Crystal, Space group, Functional, Remark, Result
K2YBiTe4, P2/m, mBJ, doubtful, hole effective mass mh* harmonically averaged over directions 0.728 mₑ
Sr3Se2Te, P-3m1, PBEsol, -, hole effective mass mh* harmonically averaged over directions 0.416 mₑ; G_VRH 26.35 GPa; E_VRH 65.27 GPa; elastic stiffness coefficient c11 74.38 GPa; elastic stiffness coefficient c12 21.25 GPa
In2GaP3, Cmc21, r2SCAN, -, hole effective mass mh* harmonically averaged over directions 0.238 mₑ
K4InIBr4, I4/m, PBEsol, doubtful, hole effective mass mh* harmonically averaged over directions 0.436 mₑ
RbLiO, F-43m, vdW-DF-cx, doubtful, hole effective mass mh* harmonically averaged over directions 2.872 mₑ
K2O, P42/mnm, r2SCAN, doubtful, hole effective mass mh* harmonically averaged over directions 4.042 mₑ
LiTlGeF6, P312, PBEsol, -, hole effective mass mh* harmonically averaged over directions 1.208 mₑ; G_VRH 12.49 GPa; E_VRH 32.96 GPa; elastic stiffness coefficient c11 49.57 GPa; elastic stiffness coefficient c12 22.46 GPa
Ge4S2SeTe, Cm, HLE16, doubtful, hole effective mass mh* harmonically averaged over directions 0.129 mₑ
HfZrSn2S8, I-4m2, rev-vdW-DF2, doubtful, hole effective mass mh* harmonically averaged over directions 1.523 mₑ
CaAl2S4, I422, r2SCAN, -, hole effective mass mh* harmonically averaged over directions 1.152 mₑ
CsInS2, I4/mcm, TASK, -, hole effective mass mh* harmonically averaged over directions 0.988 mₑ
Hf3TiRh4Bi4, P-43m, EV93, -, hole effective mass mh* harmonically averaged over directions 0.360 mₑ
BaCa2Bi2, P-3m1, HISS, -, hole effective mass mh* harmonically averaged over directions 0.353 mₑ
ScCuOS, R-3m, PBEsol, -, hole effective mass mh* harmonically averaged over directions 0.738 mₑ; G_VRH 58.24 GPa; E_VRH 153.0 GPa; elastic stiffness coefficient c11 203.5 GPa; elastic stiffness coefficient c12 112.6 GPa
MgPb3S4, P3m1, EV93, -, hole effective mass mh* harmonically averaged over directions 0.980 mₑ
CsBaAs, P4/nmm, PBEsol, doubtful, hole effective mass mh* harmonically averaged over directions 1.107 mₑ